| formula | space group | case | method | remark | result | experiment |
|---|---|---|---|---|---|---|
| Sc5Co4Pd | P4/mmm | -1% isotropic strain within the (001) plane | r²SCAN | - | density of electronic states g(E) within roughly 0.2 eV on either side of the Fermi level 0.417 states/eV per atom; average of the two in-plane principal stresses (tension taken as positive) -2.280 GPa | - |
| TaMo3Pt2Co2 | Fmm2 | - | r2SCAN+rVV10 | - | density of electronic states g(E) within roughly 0.2 eV on either side of the Fermi level 0.547 states/eV per atom | - |
| NiPd2CuSn4 | C2/m | +2.4% uniaxial strain along [001], other dimensions held | GGA-PBEsol | - | density of electronic states g(E) within roughly 0.2 eV on either side of the Fermi level 0.478 states/eV per atom; strain-induced change in total energy 4.695 meV atom⁻¹; longitudinal stress in uniaxial tension (+) or compression (−) 3.255 GPa | - |
| NiAgCu2 | P2/m | +2% isotropic strain within the (100) plane | LDA | - | density of electronic states g(E) within roughly 0.2 eV on either side of the Fermi level 0.495 states/eV per atom; mean Fermi velocity ⟨v_F⟩ 5.236 10⁵ m/s; strain-induced change in total energy 9.325 meV atom⁻¹; average of the two in-plane principal stresses (tension taken as positive) 5.830 GPa | - |
| HfNbCoGe2 | C2/m | - | LDA | - | density of electronic states g(E) within roughly 0.2 eV on either side of the Fermi level 0.546 states/eV per atom | - |
| BaFeRhO6 | P312 | at 4.5 GPa | LDA | - | density of electronic states g(E) within roughly 0.2 eV on either side of the Fermi level 0.314 states/eV per atom; spin polarization near E_F 17.68 %; maximum local spin moment 1.544 Bohr magnetons | - |
| PbSnZnSe3 | I4mm | at p = 4 GPa | r²SCAN | doubtful: the average over energy may be far from the value at the Fermi level itself, and can even change the other way | density of electronic states g(E) within roughly 0.2 eV on either side of the Fermi level 0.099 states/eV per atom | - |
| Nb5Te4 | I4/m | +3% uniaxial strain along [001] | r²SCAN | doubtful: the average over energy may be far from the value at the Fermi level itself, and can even change the other way | density of electronic states g(E) within roughly 0.2 eV on either side of the Fermi level 0.609 states/eV per atom | - |
| AgScInAl | Pmmm | +1.5% uniaxial strain along [010] | HSE | - | density of electronic states g(E) within roughly 0.2 eV on either side of the Fermi level 0.408 states/eV per atom; mean Fermi velocity ⟨v_F⟩ 8.216 10⁵ m/s | - |
| LaBi | P4/mmm | - | LDA | doubtful | density of electronic states g(E) within roughly 0.2 eV on either side of the Fermi level 0.503 states/eV per atom; mean Fermi velocity ⟨v_F⟩ 3.466 10⁵ m/s | - |
| Mg2HfAl | P4/mmm | constrained to the Mg2HfIn lattice | SCAN+rVV10 | - | density of electronic states g(E) within roughly 0.2 eV on either side of the Fermi level 0.431 states/eV per atom; mean Fermi velocity ⟨v_F⟩ 5.410 10⁵ m/s | - |
| Nb3Pd2 | I4/mmm | - | GGA-PBEsol | - | density of electronic states g(E) within roughly 0.2 eV on either side of the Fermi level 0.743 states/eV per atom | - |
| Ni7Mg | Fm-3m | +0.5% isotropic strain within the (001) plane | r²SCAN | - | density of electronic states g(E) within roughly 0.2 eV on either side of the Fermi level 0.972 states/eV per atom; spin polarization near E_F -66.72 %; maximum local spin moment 0.756 Bohr magnetons | - |
| Ni4Ru3Al | Pmmm | +1.5% biaxial strain in the (001) plane, other dimensions held | WC | - | density of electronic states g(E) within roughly 0.2 eV on either side of the Fermi level 1.244 states/eV per atom | - |
| In2BSbAs2 | Imm2 | +1% uniaxial deformation along [100], cell otherwise fixed | GGA-PBEsol | - | density of electronic states g(E) within roughly 0.2 eV on either side of the Fermi level 0.152 states/eV per atom; strain-induced change in total energy 0.597 meV atom⁻¹; longitudinal stress in uniaxial tension (+) or compression (−) 0.906 GPa | - |
| ZnAl2B6 | P6/mmm | - | r²SCAN | - | density of electronic states g(E) within roughly 0.2 eV on either side of the Fermi level 0.091 states/eV per atom | - |
| PtCo3 | Pm-3m | -0.8% biaxial strain in the (110) plane | r²SCAN | - | density of electronic states g(E) within roughly 0.2 eV on either side of the Fermi level 0.795 states/eV per atom; mean Fermi velocity ⟨v_F⟩ 3.733 10⁵ m/s; spin polarization near E_F -65.75 %; maximum local spin moment 2.058 Bohr magnetons | - |
| MgCd3S3Se | Pmmm | +1.5% biaxial strain parallel to (100), zero out-of-plane strain | GGA-PBEsol | - | density of electronic states g(E) within roughly 0.2 eV on either side of the Fermi level 0.081 states/eV per atom; strain-induced change in total energy 4.350 meV atom⁻¹; average of the two in-plane principal stresses (tension taken as positive) 2.543 GPa | - |
| Fe3In2B2 | Cmmm | - | GGA-PBEsol | - | density of electronic states g(E) within roughly 0.2 eV on either side of the Fermi level 0.741 states/eV per atom; spin polarization near E_F -49.07 %; maximum local spin moment 2.196 Bohr magnetons | - |
| CoNiIr | P3m1 | - | r²SCAN | - | density of electronic states g(E) within roughly 0.2 eV on either side of the Fermi level 0.930 states/eV per atom; mean Fermi velocity ⟨v_F⟩ 3.661 10⁵ m/s; spin polarization near E_F -49.20 %; maximum local spin moment 2.041 Bohr magnetons | - |
| Co5SnAs2 | Immm | - | r²SCAN | - | density of electronic states g(E) within roughly 0.2 eV on either side of the Fermi level 0.592 states/eV per atom; spin polarization near E_F -10.89 %; maximum local spin moment 1.411 Bohr magnetons | - |
| Ta5Cu | P4/mmm | - | r²SCAN | - | density of electronic states g(E) within roughly 0.2 eV on either side of the Fermi level 1.022 states/eV per atom | - |
| MnS2 | Fmm2 | - | PBEsol+SOC | - | density of electronic states g(E) within roughly 0.2 eV on either side of the Fermi level 0.855 states/eV per atom; maximum local spin moment 2.451 Bohr magnetons; largest orbital moment magnitude on any atom 0.003 Bohr magnetons | MnS2 (Pa-3): ordered moment 5 μB (for Mn, 4.2 K) |
| Hf2O | P-3m1 | - | r²SCAN | - | density of electronic states g(E) within roughly 0.2 eV on either side of the Fermi level 0.213 states/eV per atom; mean Fermi velocity ⟨v_F⟩ 7.140 10⁵ m/s | - |